Simulation summary

EAM (force field) gives Fe2CoCu [Pmmm] a volume of 11.7 Å³ per atom.
r2SCAN predicts that As substituting for Se (next to 3 Ge) in a sheet of GeSb2Se4 (1 in 16) (remark: doubtful: the moment doesn't fit the electron count, so bands are partly filled on this k-mesh) has a net spin moment of the cell of 0.778 μB and a largest spin moment on one atom of 0.119 μB.
GFN1-xTB (tight binding) gives Sn3Ge9Si4 [P3m1, trigonal] a shear modulus (Hill average) of 26.06 GPa, a Young's modulus (Hill average) of 69.20 GPa, an elastic constant C11 of 101.2 GPa, an elastic constant C12 of 52.59 GPa, an elastic constant C13 of 42.41 GPa and an elastic constant C33 of 126.0 GPa.
PBE predicts that a neutral vacant Si site (VSi) in SnMg2SiN4 [I-4, tetragonal] (32-atom cell) (remark: doubtful) has a largest spin moment on one atom of 0.560 μB.
r²SCAN+SOC predicts that In2CS [P3m1, trigonal] (remark: doubtful: it includes the strain energy of another functional's geometry) has a formation energy of 0.09 eV per atom.
HSE06@PBE gives the Si2N2O(010) surface [Cmc21, orthorhombic] (11.1 Å film) a theoretical band gap of 4.53 eV.
r2SCAN gives neutral interstitial B (B(i)) in hcp Cu (36-atom cell) a largest shift of a host atom of 0.145 Å.
PBEsol gives the PbCdCa(10-10) surface [P-62m, hexagonal] (13.3 Å film) a work function of 3.26 eV.